DFT results

Formula	Symmetry	Method	Sizes of the largest moments within atomic spheres (Mn) [μB]
RhMnCsCl$_{6}$	P312	HSE06	4.49